{"formula": "beryllium arsenide (Be3As2)", "sg": "I4_1/acd", "xc": "HSE", "theoretical minimum vertical gap between the valence and conduction bands [eV]": 1.23}
{"formula": "Mn2Fe7Co8B2", "sg": "Cmmm", "xc": "GGA-PBE", "magnetic moment [μ_B/atom]": 1.93}
{"formula": "Sr2Fe3O8", "sg": "P-1", "xc": "r²SCAN", "ΔH_f [eV/atom]": -2.06}
{"formula": "PtCrO4", "sg": "I41md", "xc": "r²SCAN", "largest site-resolved magnetic moment [μB]": 1.94, "saturation magnetisation μ_0M_s [T]": 0.38, "absolute spin polarisation at the Fermi level [%]": 100, "energy of the lowest non-ferromagnetic order relative to the ferromagnetic state [meV per magnetic atom]": 47}
{"formula": "BaCuCrS3", "sg": "Cmcm", "xc": "r²SCAN", "largest site-resolved magnetic moment [μB]": 2.92, "saturation magnetisation μ_0M_s [T]": 0.29, "energy of the lowest non-ferromagnetic order relative to the ferromagnetic state [meV per magnetic atom]": 2}
{"formula": "Cr3CN", "sg": "Cmcm", "xc": "r²SCAN", "ΔH_f [eV/atom]": -0.22}
{"formula": "MgAs2", "sg": "I4_122", "xc": "r2SCAN+rVV10", "ρ [g cm⁻³]": 4.04, "formation energy with respect to competing phases [meV atom⁻¹]": 48, "E_coh per atom [eV/atom]": 3.06}
{"formula": "hexagonal MnCoGe", "xc": "r²SCAN", "ΔH_f [eV/atom]": -0.17}